HSE06 with spin-orbit coupling predicts that SbS (P21/c) has a SOC-included electronic gap at the HSE06 level of 0.52 eV, a signed inversion gap at the HSE06 level (positive if normal, negative if inverted) of 0.52 eV and a topological energy gap from the HSE06 hybrid functional of 0.00 eV.

r2SCAN+rVV10 predicts that Sc3Co2Ge3 (Cmcm) has a bulk elastic modulus of 119 GPa.

rev-vdW-DF2 gives GaIrBa$_2$ (R3m, No. 160) a magnetic moment per atom of 0.00 μB per atom.

r2SCAN gives the (11$\bar{2}$) surface plane of Al$_2$Ge$_2$O$_7$ (C2/c, No. 15) a surface formation energy of 1.41 J/m^2.

r2SCAN predicts that Ca2LaSi4 (Immm) has a calculated E$_{gap}$ of 0.00 eV.

Boltzmann equation in r2SCAN+rVV10 predicts that In$_2$Te$_2$S (Cc, No. 9) (temperature: 300) has an average κ$_L$ at 300 K (BTE, r2SCAN) of 2.28 W/(m·K), a 300 K lattice thermal conductivity (LTC) in the lowest-κ direction from r2SCAN Boltzmann transport calculations of 1.74 W/(m·K), a highest-to-lowest directional ratio of lattice thermal conductivity κ$_l$ at 300 K obtained by solving the BTE with r2SCAN force constants of 1.68, an average relative linewidth ⟨Γ/ω⟩ at 300 K from the r2SCAN phonon Boltzmann equation of 1.84 % and a proportion of κ$_L$ due to wave-like phonon tunnelling at 300 K (Boltzmann equation, r2SCAN) of 2.26 %.

r2SCAN predicts that Zr$_4$ScTe$_8$ (R$\bar{3}$m, No. 166) has a mean atomic volume of 29.9 Å³/atom.

In the lab, GaLiSe2 (Pna21) shows a band gap of 3.57 eV. r2SCAN+rVV10 predicts that orthorhombic GaLiSe$_2$ has a calculated E$_{gap}$ of 2.75 eV.

r2SCAN+rVV10 gives Al$_2$La$_2$Ge$_3$ (C2/m, No. 12) a magnetic moment per atom of 0.00 μB per atom.

r2SCAN+rVV10 gives AgGa2AsTe2 (I-4m2) a κ$_{ph}$,a (300 K, r2SCAN BTE) of 3.06 W/(m·K), a lattice thermal conductivity along the b axis at 300 K (BTE, r2SCAN) of 3.06 W/(m·K), a phonon thermal conductivity along the c axis at 300 K from r2SCAN Boltzmann transport calculations of 1.18 W/(m·K), a thermal-conductivity-weighted median phonon mean free path at 300 K from r2SCAN BTE calculations of 18.0 nm, a r2SCAN-BTE orientationally averaged lattice thermal conductivity at 300 K in the isotopically pure limit of 2.46 W/(m·K) and a Γ$_{4ph}$/Γ$_{total}$ of heat-carrying phonons at 300 K (r2SCAN, BTE) of 24.0 %.

perturbation theory (r2SCAN) predicts that Ga$_2$Te$_2$Se (Cc, No. 9) has an electronic dielectric constant supplied to AMSET of 8.4.

r2SCAN+DMFT at 600 K with a fixed double counting, paramagnetic, with an assumed rate for phonons gives Mn$_4$ThY$_3$Si$_4$ (P4mm, No. 99) a DMFT resistivity at 600 K of 188 μΩ·cm and a DMFT Seebeck coefficient at 600 K of -2.2 uV/K.

Boltzmann equation in the hybrid HSE06 gives HfCuCsTe$_3$ (P2$_1$/m, No. 11) a fractional contribution of the wave-like channel to κ$_{ph}$ at T = 300 K (BTE, HSE06 force constants) of 15.06 %, a ratio of κ$_L$ along the most conductive direction to that along the least conductive at 300 K (Boltzmann transport, HSE06) of 3.74, a HSE06-BTE phonon thermal conductivity at 300 K, minimised over all directions of 0.31 W/(m·K), an average fractional linewidth Γ/ω at T = 300 K from the HSE06 phonon BTE of 3.78 % and a HSE06 lattice thermal conductivity κ$_{lat}$ at 300 K, averaged over x, y and z of 0.696 W/(m·K).

r2SCAN, Reuss's bound at 300 K predicts that InGd$_3$O$_6$ (R$\bar{3}$, No. 148) has a B$_R$ (300 K, r2SCAN) of 142.1 GPa.

HSEsol predicts that BeZnTe$_2$ (I$\bar{4}$2d, No. 122) has a calculated E$_{gap}$ of 2.67 eV.

r2SCAN+rVV10 predicts that BiSc$_2$Te (P6$_3$/mmc, No. 194) has a ΔH$_f$ of -1.12 eV atom⁻¹.

HSE06+D3 gives NH4CdCl3-type SnRbI$_3$ a calculated E$_{gap}$ of 2.52 eV.

r2SCAN predicts that Ca2Pd3O8 (C2/m) has a calculated E$_{gap}$ of 1.42 eV.

r2SCAN+rVV10 predicts that the (11$\bar{2}$) surface plane of Pb$_6$Se$_5$ (C2/m, No. 12) has an E$_{vac}$ − E$_F$ of 3.74 eV.

r2SCAN+U gives GeV$_2$O$_6$ (P4$_2$/mnm, No. 136) a mean atomic volume of 9.6 Å³/atom.

r2SCAN gives dolomite-type SrMgC$_2$O$_6$ a phonon thermal conductivity κ$_{ph}$ in the direction where it is highest, from the Boltzmann equation with r2SCAN at 300 K of 2.58 W/(m·K).

HSE06 gives GdAsO4 (I41/amd) a mean atomic volume of 13.6 Å³/atom.

r2SCAN gives Fe$_4$Ho$_3$Ge$_4$ (Immm, No. 71) (remark: 4f levels left out) a calculated E$_{gap}$ of 0.00 eV.

r2SCAN+rVV10 gives the (110) surface of chalcopyrite BeSiAs2 (I-42d) a surface formation energy of 1.15 J/m^2.

r2SCAN+rVV10 gives VS2I2 (P-1) a magnetic moment per atom of 0.00 μB per atom.

When PbO (Pbcm) is measured, the band gap is 2.7 eV (β-PbO massicot, orthorhombic). HSE06 with spin-orbit coupling predicts that β-PbO (Pbcm) has a calculated E$_{gap}$ of 2.85 eV.

PBEsol, with HSE06's band energies predicts that RhSbS (P2$_1$3, No. 198) (remark: not converged) has a hole momentum relaxation time of 70 fs, a hole mobility μ$_h$ along the most favorable axis, calculated with full matrix elements of 300 cm²/Vs, a p-type weighted mobility μ$_p$(m$_d$*/m$_0$)^(3/2) of 540 cm²/Vs and an ambipolar mobility μ$_a$ of 32.2 cm²/Vs.

HSE06, on the structure from r2SCAN+U, of the electrons alone, at long wavelengths predicts that V$_5$Cs$_2$O$_{13}$ (I4mm, No. 107) has an optical anisotropy Δn of 0.145 and a RI of 1.812.

r2SCAN predicts that BeCu$_2$GeSe$_4$ (I$\bar{4}$2m, No. 121) has a ΔH$_f$ of -0.43 eV atom⁻¹.

r2SCAN predicts that Zr$_9$LaO$_{20}$ (P1, No. 1) has a ΔH$_f$ of -3.61 eV atom⁻¹.

derived from AMSET without the carriers' screening of phonons (r2SCAN's bands fitted to HSE06's, with spin-orbit coupling), and from the phonons' Boltzmann equation (r2SCAN+rVV10) predicts that Zn$_4$MgTe$_5$ (P3m1, No. 156) has a peak n-type ZT at 600 K with the lattice thermal conductivity scaled from 300 K of 0.070.

r2SCAN gives the (010) surface plane of Ta$_2$ZrC$_3$ (Immm, No. 71) a surface formation energy of 1.70 J/m^2.